{"formula": "gaseous AuBr3", "case": "name: gold tribromide", "xc": "B2GP-PLYP-D3(BJ)//ωB97X-D3(BJ)", "remark": "not checked against measurements", "vertical ionization energy [eV]": 10.07, "adiabatic ionization energy (the cation is rearranged) [eV]": 9.22, "vertical electron affinity [eV]": 3.98, "adiabatic electron affinity [eV]": 4.31, "anion vertical detachment energy [eV]": 4.51}
{"formula": "gas-phase reaction WF2Cl4 → WF2Cl3 + Cl", "xc": "a collision-limit estimate on PBE0-D3(BJ)", "remark": "not checked against measurements", "log10 of an upper bound on the high-pressure rate constant in s⁻¹ (200 °C)": -8.5, "log10 of an upper bound on the high-pressure rate constant in s⁻¹ (300 °C)": -3.9, "log10 of an upper bound on the high-pressure rate constant in s⁻¹ (400 °C)": -0.7}
{"formula": "the reaction HCO* → CO* + H* on Si-terminated Mo3Si(110)", "xc": "RPBE//rev-vdW-DF2", "remark": "not checked against measurements", "reaction energy (each species adsorbed separately) [eV]": -0.69}
{"formula": "planar-constrained hexagonal h-GaN with 8.33% of the cations replaced by Lu", "case": "clamped to the wurtzite phase's (0001) plane at -1% biaxial strain, one quasi-random Ga44Lu4N48 cell", "xc": "r2SCAN", "remark": "not checked against measurements", "lattice constant a [Å]": 3.196, "lattice constant c [Å]": 5.330}
{"formula": "gas-phase ion-pair formation e⁻ + HfCl3(NEt2) → HfCl2(NEt2)⁺ (rearranged) + Cl⁻ + e⁻", "xc": "PBE0-D3(BJ)//ωB97X-D3(BJ)", "remark": "not checked against measurements", "thermochemical threshold energy at 0 K [eV]": 8.03}
{"formula": "solution equilibrium F^- + [CeF5(H2O)]^2- <=> [CeF6]^3- + H2O with water as the solvent", "xc": "PBE0-D3(BJ)/SMD//B3LYP-D4 with 12 explicit outer waters", "remark": "the same calculation in ωB97M-V/SMD missed its lab check; the method's mean absolute error on like measurements is 2.2 log units", "log10 of the binding constant at 25 °C": 0.5}
{"formula": "cubic Ir", "sg": "Fm-3m", "case": "P_{i}, under 1 bar each of PH3 and H2, if no compound forms", "xc": "RPBE on rescaled r2SCAN geometries", "remark": "not checked against measurements; the small cell strains the interstitial, raising its energy", "log10 of the solubility in P atoms per host atom (100 °C)": -41.9, "log10 of the solubility in P atoms per host atom (400 °C)": -23.1, "log10 of the solubility in P atoms per host atom (800 °C)": -14.3}
{"formula": "β-ZrF4(100)", "case": "reaction Zr* + 4 F* → Zr vacancy + ZrF4(g) at a top Zr atom (originally bonded to 6 F), 1.54 nm² cell", "xc": "HSE06-D3(BJ)//r2SCAN+rVV10", "remark": "not checked against measurements", "desorption energy of the etch product [eV]": 3.10}
{"formula": "hydroxylated α-quartz SiO2(0001) with 9.7 geminal silanols per nm²", "case": "etch step (*O)SiF3 + HF(g) → *OH + SiF4(g) (HF breaking the last Si-O back bond; once the site has reacted with 1 HF), 1.44 nm² cell", "xc": "RPBE//r2SCAN+rVV10", "remark": "r2SCAN+rVV10 missed its lab check on barriers; a higher saddle may lie on the way", "activation barrier (from the adsorbed state) [eV]": 1.71, "transition-state energy (relative to the separated reactants) [eV]": 1.56, "reverse barrier (from the adsorbed products) [eV]": 2.05}
{"formula": "C at the asymmetric 33.6° grain boundary (-2 -13 5)/(-3 -3 2) (Σ33) in bcc Mo", "case": "lowest arrangement found, 2.86 solute atoms per nm²", "xc": "r2SCAN", "remark": "a lower structure may exist", "shortest C-Mo distance [Å]": 2.04, "mean Bader charge of the C solute atoms [e]": -1.56, "mean Voronoi volume of the C solute atoms [Å³]": 9.9}
{"formula": "amorphous ternary oxide containing gallium and zinc in a mole ratio of 1 to 5", "case": "Zn atom (neighbours O at 1.93, 1.97 and 2.03 Å; nearest metal Zn at 2.80 Å; 1.5 Å from the defect) with the most spin in its sphere at an O vacancy (charge +1; the missing O was bonded to 4 Zn; nearest metals Zn at 1.5 Å, Zn at 2.0 Å, Zn at 2.0 Å, Zn at 2.9 Å and Zn at 3.5 Å)", "xc": "LAK on r2SCAN geometries", "remark": "a learned potential made the glass; this form is never the stable one in HSE06", "net s spin on the atom (in its PAW sphere) [electrons]": 0.031, "net p spin on the atom (in its PAW sphere) [electrons]": 0.045, "net d spin on the atom (in its PAW sphere) [electrons]": 0.014}
{"formula": "Co/Si-terminated CoSi(100) with one Si atom 3.0 Å below the surface replaced by S", "xc": "rev-vdW-DF2", "height of S above the clean surface's top atoms [Å]": -2.93, "displacement of S from the lattice site [Å]": 0.06, "distance from S to the nearest Co [Å]": 2.20, "Bader charge of S [e]": -0.57, "largest displacement of a host atom [Å]": 0.18}